First-principles data

VMg<sub>2</sub>O<sub>4</sub> (C2/m, No. 12) was studied in HSE, where its formation energy equals -2.6 eV per atom.
Zn2Cd4SeTe5 (P3m1) was studied in HSE, where its formation energy equals -0.6 eV per atom.
SnPdNi<sub>2</sub> (P4/mmm, No. 123) was studied in SCAN (remark: doubtful: it includes the strain energy of another functional's geometry), where its formation energy equals -0.2 eV per atom.
Within r²SCAN, InPtZr<sub>6</sub> (Pm-3, No. 200) is found to have a formation energy of -0.4 eV per atom.
W<sub>2</sub>Si (I4/mcm, No. 140) was studied in HSE, where its formation energy equals -0.1 eV per atom.
Within SevenNet-l3i5 (machine-learned potential), CuPt<sub>2</sub>W (P4/mmm, No. 123) (remark: doubtful: it relaxed to a cell whose proportions differ from the given one's by over 8%) is found to have a formation energy of -0.3 eV per atom.
MgBa<sub>2</sub>Sb<sub>2</sub> (P-3m1, No. 164) was studied in PET-MAD-S 1.6 (machine-learned potential), where its formation energy equals -0.9 eV per atom.
WNb<sub>2</sub>B<sub>6</sub> (R-3m, No. 166) was studied in HSE, where its formation energy equals -0.6 eV per atom.